First-principles data

formula, space group, theory, result
Cu2BeSiSe4, "I-42m, tetragonal", HSE06 + spin-orbit coupling, intrinsic Seebeck coefficient along the a axis at 900 K -389 μV K⁻¹; intrinsic c-axis thermopower at 900 K 152 μV K⁻¹
Ta3AlC2 MAX phase, -, HSE06 + spin-orbit coupling, intrinsic Seebeck coefficient along the a axis at 300 K -31 μV K⁻¹; intrinsic Seebeck coefficient along the a axis at 600 K -28 μV K⁻¹; intrinsic Seebeck coefficient along the a axis at 900 K -25 μV K⁻¹